Sn3GeSe4 [#6], substitutional Al impurity at the Ge site (Al_{Ge}), on 1 of 4 sublattice sites
functional: rVV10
⟨d⟩ from the doped site to its 3 NNs: 2.470 Å
relative variation of the volume per atom: 0.272 %

Ge4SSe3 [#6], substitutional Ga impurity at the Ge site (Ga_{Ge}) (site 3 of 4), doped with 25% gallium
functional: r2SCAN+rVV10
remark: doubtful: two programs disagree under rev-vdW-DF2
⟨d⟩ from the doped site to its 3 NNs: 2.464 Å